formula & symmetry & case & method & remark & result \\
\hline
Bi2 Mg4 O9 & P$\bar{3}$c1 & vacant O site (VO), Wyckoff position 12g (0.03, 0.37, 0.92), in equilibrium with the host's decomposition products & r²SCAN with HSE06 band edges & further charges may be stable & formation energy at the VBM for charge state +2 -1.20 eV; formation energy at the VBM for charge state +1 -0.03 eV; formation energy at the VBM for charge state 0 1.72 eV \\
chalcopyrite MgSnAs$_{2}$ & - & vacant As site (VAs) & r²SCAN+rVV10 with HSE06 band edges & - & ZPL energy for hole capture by the -1 charge state 0.77 eV; Franck-Condon shift d$_{FC}$ for capture of a hole by a center of charge -1 0.22 eV; mean phonon energy E$_{ph}$ for capture of a hole by the -1 charge state 14 meV; lower limit on the Huang–Rhys factor for hole capture by a center of charge -1 15.9; classical hole capture barrier from the configuration coordinate diagram (initial charge -1) 0.34 eV; PL peak position for radiative hole capture by the -1 charge state 0.55 eV \\
HfS3 & P21/m & (10-1) surface, ending in half a plane of S over Hf, half a plane of S and S & r²SCAN+rVV10 & - & surface energy 0.47 J/m^2 \\
hafnon (hafnium silicate) & - & P-for-Si substitution adjacent to an Al-for-Si substitution (PSi–AlSi) & PBE0 & Al_Si–P_Si(-4) has rearranged away from the named sites; some electrons of Al_Si–P_Si(-4) may be the host's own; some electrons of P_Si(-3) may be the host's own & complex binding energy (Al$_\text{Si}^{-}$ + P$_\text{Si}^{3-}$ -> (Al$_\text{Si}$-P$_\text{Si}$)$^{4-}$, positive means attraction) -0.70 eV \\